## HfMoO4 [I4_1/amd, No. 141]
r²SCAN+U results
EFG Vzz (Hf): 2.68 ×10²¹ V/m²
electric field gradient asymmetry η at the hafnium nucleus: 0.00
magnitude of CQ(Hf): 219 MHz
highest-frequency Hf NQR line: 46.9 MHz
EFG Vzz (Mo): -1.49 ×10²¹ V/m²
electric field gradient asymmetry η at the molybdenum nucleus: 0.00

## LaY2Pt9 [R-3m]
r2SCAN meta-GGA results
average volume per atom: 18.6 Å³ per atom

## Ba2Zr6BBr17 [I4/m, No. 87]
r²SCAN+rVV10 results
magnitude of CQ(B): 0.045 MHz
highest-frequency B NQR line: 0.023 MHz

## Tl3LaY2Se6 [C2/m, No. 12]
r²SCAN + SOC results
spin splitting of the valence band: 0.00 meV
linear spin-splitting coefficient for holes: 0.00 eV Å
conduction band spin-splitting energy: 0.00 meV
k-linear conduction-band spin-splitting coefficient: 0.00 eV Å

## YZrTe3 [C2/m, No. 12]
r²SCAN+rVV10 results
normalized first moment of the occupied Te 5p projected density of states about EF: -3.41 eV

## MgCo4P2 [P42/mnm]
r2SCAN meta-GGA results
real permittivity ε′ at 633 nm: -5.9
imaginary relative permittivity (2nk) at 633 nm: 22

## YBi3Te6 [P2_1/m, No. 11]
r²SCAN+rVV10 results
me* at 12° from [10−1]: 0.33 mₑ
me* at 13° from [101]: 1.1 mₑ
electron effective mass me* along the b direction: 1.8 mₑ

## BaU2N4 [Fd-3m, No. 227]
r2SCAN meta-GGA results
magnetic moment: 0.29 Bohr magnetons per atom

## TiSnO4 [Cm, No. 8]
GW (G0W0@r²SCAN) results
calculated Eg (direct): 3.98 eV
quasiparticle weight at the valence band maximum: 0.74
quasiparticle weight at the conduction band minimum: 0.75
calculated band gap including spin-orbit coupling: 3.98 eV
calculated smallest direct gap including spin–orbit coupling (SOC): 3.98 eV

## Y2Pt4Zn5 [Fmmm, No. 69]
r2SCAN meta-GGA results
reflectivity at 450 nm: 45 %
reflectivity at 550 nm: 53 %
reflectivity at 633 nm: 59 %
reflectivity at 650 nm: 61 %

## Ba3Th2HfAs6 [C2/m]
r²SCAN+rVV10 results
number of electrons in occupied 4s states per As atom: 1.6
barycentre of the filled part of the As 4s band referenced to the valence band edge Ev: -9.63 eV
number of electrons in occupied 4p states per As atom: 4.2
barycentre of the filled part of the As 4p band referenced to the valence band edge Ev: -1.68 eV

## Ni5(SeO3)4Br2 [P-1, No. 2]
r²SCAN+U results
spacing between the uppermost valence band and the next one of like spin: 0.02 eV

## Ba8RhCuAu2 [P2/m]
r2SCAN meta-GGA results
5d-projected local density of states at the Fermi level per eV per barium atom: 0.60
4d-projected local density of states at the Fermi level per eV per rhodium atom: 0.11
3d-projected local density of states at the Fermi level per eV per copper atom: 0.018
5d-projected local density of states at the Fermi level per eV per gold atom: 0.020

## C9H15F6N3O3PRe [P2_1, No. 4]
r²SCAN+rVV10 results
EFG Vzz (Re): -5.04 ×10²¹ V/m²
electric field gradient asymmetry η at the rhenium nucleus: 0.68
magnitude of CQ(Re): 236 MHz
highest-frequency Re NQR line: 65.9 MHz
EFG Vzz (P): 0.49 ×10²¹ V/m²
electric field gradient asymmetry η at the phosphorus nucleus: 0.35

## CaPd8Pt4 [I4/mmm, No. 139]
r2SCAN meta-GGA results
electronic DOS at the Fermi energy: 1.11 per eV per atom

## C32H34N4O10 [P-1, No. 2]
r²SCAN+rVV10 results
average C Bader charge: 0.41 e
average H Bader charge: 0.13 e
average O Bader charge: -1.22 e
average N Bader charge: -1.30 e

## Au2Zn [I4/mmm, No. 139]
r2SCAN meta-GGA results
resistivity–mean free path product along the worst axis: 9.41 ×10⁻¹⁶ Ω m²

## SrY4Mg5 [P4/mmm, No. 123]
r2SCAN meta-GGA results
distance between the nearest yttrium and magnesium atoms: 3.30 Å
distance between the nearest strontium and magnesium atoms: 3.60 Å

## HgCdI4 [P-4m2]
r²SCAN + SOC results
r2SCAN band gap with spin-orbit coupling: 1.63 eV

## Lu2TiO5 [Pnma, No. 62]
r²SCAN shifted to the HSE06 gap results
threshold energy for direct absorption of 1 per micrometer: 5.34 eV
calculated energy difference ΔE (absorption onset minus band gap): 0.24 eV
threshold energy for direct absorption of 10 per micrometer: 5.51 eV
direct absorption coefficient at 589 nm: 0.00 per μm
ideal solar conversion efficiency of a 0.5 micron thick PV cell without phonon-assisted absorption: 0.0 %

## AgIn2Al [R3m, No. 160]
r2SCAN meta-GGA results
distance between the nearest silver and aluminum atoms: 2.68 Å
distance between the nearest indium and aluminum atoms: 2.94 Å
distance between the nearest silver and indium atoms: 2.95 Å

## Sr2BiCuO6 [C2/m, No. 12]
r2SCAN meta-GGA results
Bader volume averaged over Sr sites: 16.6 Å³
Bader volume averaged over Bi sites: 13.0 Å³
Bader volume averaged over Cu sites: 10.9 Å³
Bader volume averaged over O sites: 14.1 Å³

## Hf3NiPt2Al3 [P-62m, No. 189]
r2SCAN meta-GGA results
elastic constant C11: 279 GPa
elastic constant C12: 101 GPa
elastic constant C13: 135 GPa
elastic constant C33: 230 GPa
elastic constant C44: 113 GPa

## La3Sn7 [Cmmm, No. 65]
r2SCAN meta-GGA results
calculated E_gap: 0.00 eV

## La2AlSn8 [P4/mmm, No. 123]
r2SCAN meta-GGA results
Bader volume averaged over La sites: 23.3 Å³
Bader volume averaged over Al sites: 14.0 Å³
Bader volume averaged over Sn sites: 30.0 Å³

## HfNb2AlC2 [P6_3/mmc, No. 194]
r2SCAN meta-GGA results
unscreened Drude plasma energy: 3.79 eV
minimum unscreened plasma energy over polarizations: 2.03 eV
lowest-energy plasmon: 20.63 eV
absorptance averaged over the solar spectrum in the opaque limit: 49 %
luminous transmittance of a 10 nm thick film: 26 %
hyperbolic bandwidth: 0.05 eV

## Li2CeNpF8 [I-4]
HSE06 hybrid DFT results
highest Np on-site moment magnitude within atom-centered spheres: 3.49 μB
highest Ce on-site moment magnitude within atom-centered spheres: 0.94 μB

## Rb2Sc2NpTe6 [C2/m, No. 12]
r²SCAN+rVV10 results
average volume per atom: 37.2 Å³ per atom

## Sr2Pd5Zn4 [Fmmm, No. 69]
r2SCAN meta-GGA results
perceptual lightness L*: 80
a* coordinate in CIELAB color space: -2
CIE b*: 5
metric chroma C*ab: 5

## TiNi2Pd3 [Cmmm, No. 65]
r2SCAN meta-GGA results
mean local plus induced spin moment per Ni atom: 0.45 μB

## Mg3Pt2 [C2/m]
r2SCAN meta-GGA results
reflectivity at 450 nm: 63 %
reflectivity at 550 nm: 67 %
reflectivity at 633 nm: 72 %
reflectivity at 650 nm: 73 %

## KNb8O14 [Pbam, No. 55]
r2SCAN meta-GGA results
number of electrons in occupied 3p states per K atom: 6.0
normalized first moment of the occupied K 3p projected density of states about EF: -13.57 eV
number of electrons in occupied 4d states per Nb atom: 3.1
normalized first moment of the occupied Nb 4d projected density of states about EF: -3.82 eV
number of electrons in occupied 2p states per O atom: 4.9
normalized first moment of the occupied O 2p projected density of states about EF: -4.94 eV